Task: estimate the optB86b-vdW result for a bilayer of GaSe-type GaInSe2 (Se-Ga-In-Se from the bottom) on SnSe2 in AbC BaaB stacking (sites lettered from the bottom, anions in capitals, strained to a common lattice) (remark: not checked against measurements).
Answer: ΔV (top vacuum − bottom vacuum) -207.6 mV, interlayer shear mode (SM) frequency for rigid layers 14.3 cm-1 and ω_LBM (rigid layers) 24.3 cm-1

Q: What does optB86b-vdW give for ZrSSe over SnSe2 (S, Zr and Se planes from the bottom up) at the AbC AcB/AbC BaC midpoint stacking (stacking sequence read from the bottom up, capital letters denote anions, lattice-matched by strain) (remark: not checked against measurements)?
A: The ΔV (top vacuum − bottom vacuum) is -107.9 mV.

Q: What does optB86b-vdW give for a bilayer of GaSe-type GaInS2 (S-In-Ga-S from the bottom) on SnSe2 in AbC BccB stacking (stacking sequence read from the bottom up, capital letters denote anions, lattice-matched by strain) (remark: not checked against measurements)?
A: The ΔV (top vacuum − bottom vacuum) is 275.6 mV, the interlayer shear mode (SM) frequency for rigid layers is 14.1 cm-1 and the ω_LBM (rigid layers) is 27.5 cm-1.

Q: What does HSE06-D3(BJ) on r2SCAN+rVV10 geometries give for a bilayer of BiTeBr (Te-Bi-Br from the bottom) in AbC BaC stacking (sites labeled bottom to top, uppercase for anions and lowercase for cations) (remark: not checked against measurements)?
A: The ΔV (top vacuum − bottom vacuum) is -1709.8 mV.